When oxygen vacancy (V_O) in the vicinity of the SiO2/GaN(1-100) interface (a-SiO2 side, 0.7 Å from interface 1, local coordination 1 Ga + 1 Si) is calculated with HISS (remark: one site in one model; the same calculation in HSE06 missed its lab check), the transition level above valence band of GaN (+2/+1) is 0.51 eV and the transition level above valence band of GaN (+1/0) is 1.60 eV.
When a Ga atom (bonded to 4 O; 3.40 Å from the defect) at an O vacancy with one H 2.9 Å away (charge -1; as H on metal; the missing O was bonded to 3 Ga; the metals nearest to the vacant site are Ga at 1.6 Å, Ga at 1.6 Å, Ga at 2.1 Å, Ga at 3.4 Å and Ga at 3.4 Å) in amorphous oxide of Ga and Zn in the atomic ratio 5:1 is calculated with r2SCAN (remark: not checked against measurements; a learned potential made the glass; metals trap two of the electrons; without the cell's charged background, about 0.2 eV higher per unit of positive charge; with the core hole its sign may differ), the initial-state Ga 1s binding-energy shift (relative to its element's mean in the defect-free film) is -0.04 eV and the initial-state Ga 1s binding-energy shift (relative to the same atom without the defect) is -0.04 eV.
We ran r2SCAN on an In atom (neighbours O at 2.08, 2.12, 2.13, 2.15, 2.22 and 2.25 Å; nearest metal Ga at 2.93 Å; 6.33 Å from the defect) at an O vacancy holding one H (charge 0; as H on metal; the missing O was bonded to 1 In and 2 Ga; nearest metals Ga at 1.8 Å, Ga at 2.2 Å, In at 2.4 Å, In at 3.2 Å and In at 3.7 Å) in InGaZnO4 quenched into the amorphous state at 3 K ps⁻¹ (remark: a learned potential made the glass; it may ionize in a larger cell; this form is never the stable one in HSE06) and found that its net s spin on the atom (in its PAW sphere) is 0.005 electrons, its net p spin on the atom (in its PAW sphere) is 0.001 electrons and its net d spin on the atom (in its PAW sphere) is 0.000 electrons.
When the Zn-Zn pair (Zn_Ga–Zn_Ga) in beta-gallium sesquioxide (space group C2/m, no. 12) (most favourable atomic arrangement for each defect charge) is calculated with HSE06 (remark: the pair may not be bound; its two charges lie on unlike sites or axes; not checked against measurements), the transition level above valence band (-1/-2) is 1.71 eV, the pressure coefficient of the transition level's height above the valence band (-1/-2) is -3 meV/GPa and the pressure coefficient of the transition level's depth below the conduction band (-1/-2) is 49 meV/GPa.
When gaseous Sn(SiH3)2 (name: bis(silyl)tin) is calculated with binary-encounter-Bethe (BEB) theory on G0W0 levels//ωB97X-D3(BJ) (remark: not checked against measurements), the total electron-impact ionization cross section at 70 eV is 14.6 Å², the total electron-impact ionization cross section at 100 eV is 13.2 Å², the total electron-impact ionization cross section at 200 eV is 9.35 Å², the total electron-impact ionization cross section at 500 eV is 5.04 Å² and the total electron-impact ionization cross section at 1000 eV is 2.95 Å².
We ran LDA on La-doped tetragonal (P42/nmc) Hf0.5Zr0.5O2 with La on 12.5% of cation sites and compensating vacancies on 3.12% of O sites (epitaxially strained to the (001) plane of the polar phase at -2% biaxial strain, in its own lowest-energy orientation, single Hf14Zr14La4O62 SQS) (remark: the same calculation in r2SCAN+rVV10 missed its lab check; the tetragonal cell is distorted, and is tetragonal only on average) and found that its energy relative to the monoclinic film is -65.3 meV per formula unit.
When Pt on Zn's site in wurtzite ZnO (space group P63mc) (net spin 0 μB at charge 0 and 1 μB at charge -1, in a metastable form at charge 0) is calculated with DD-r2SCAN (remark: a lower electronic state was found; such barriers missed their lab check, and real ones can be far lower), the classical capture barrier from the configuration-coordinate curves (electron capture at charge 0) is 0.02 eV, the Marcus capture barrier (electron capture at charge 0) is 0.01 eV, the classical capture barrier from the configuration-coordinate curves (hole capture at charge -1) is 1.28 eV and the Marcus capture barrier (hole capture at charge -1) is 0.67 eV.
When a Cl atom (in Cl3W; bonded to W; accepting an H bond from O; one of 3 alike) of the adsorbed product of the step O-H* + O-WCl4* → (O)2WCl3* + HCl (earlier: WCl5 binds at O-H and loses Cl as HCl) on hydroxylated α-Al2O3(0001) termination with 15.3 μ-OH/nm² (at a coverage of 0.73/nm²) is calculated with r2SCAN on r2SCAN+rVV10 geometries (remark: the product may have lower forms; less sure, as electrons probably drifted into a level that the hole pulls down), the Bader charge of Cl (with the core hole, counting its charge) is 0.05 e and the adsorbate's gain of Bader electrons with the core hole (which overstates the charge transfer) is 0.28.
We ran PBEsol on rescaled r2SCAN geometries on Br trapped at a vacancy of Al in IrAl (space group Pm-3m) (remark: not checked against measurements; the real crystal is probably full of vacancies, unlike this ideal one; the small cell strains the interstitial, raising its energy) and found that its log10 of the vacancies per host atom needed to trap half of the Br (100 °C) is -76.9, its log10 of the vacancies per host atom needed to trap half of the Br (400 °C) is -42.5 and its log10 of the vacancies per host atom needed to trap half of the Br (800 °C) is -26.5.
We ran r2SCAN with HSE06 band edges on Be incorporated on the Al sublattice in yttrium aluminum nitride (YAl3N4) (space group Cm, no. 8) (ordered compound, not a random alloy, Wyckoff site 2a, 4 × N at d_avg = 1.92 Å) (remark: this method missed its lab check on levels) and found that its zero phonon line (electron capture at charge 0) is 2.46 eV, its relaxation energy (electron capture at charge 0) is 0.69 eV, its mean phonon energy (electron capture at charge 0) is 56 meV, its classical barrier to nonradiative capture (electron capture at charge 0) is 1.13 eV and its emission width at 300 K (electron capture at charge 0) is 0.52 eV.
When the elementary step HCOOH* → CHOH* + O* on F-covered Ru(0001) with 11.8 preadsorbed F atoms per nm² (surface cell area 1.02 nm²) is calculated with RPBE//rev-vdW-DF2 (remark: not checked against measurements), the reaction energy (each species adsorbed separately) is 1.82 eV.
When an O atom (neighbours Ga at 1.82 Å (which has 4 O), Zn at 1.91 Å (4 O), Zn at 2.04 Å (4 O)) in amorphous oxide of Ga and Zn in the atomic ratio 1:1 (non-defective cell, melt-quench realization 7, spectrum broadened by 1 eV, photon energies calibrated using the experimental ZnO peak) is calculated with LAK with a full core hole on r2SCAN geometries (remark: not checked against measurements; a learned potential made the glass), the peak cross-section of the O K-edge absorption (1st of 3 peaks) is 0.90 Mb, the peak cross-section of the O K-edge absorption (2nd of 3 peaks) is 1.09 Mb and the peak cross-section of the O K-edge absorption (3rd of 3 peaks) is 0.41 Mb.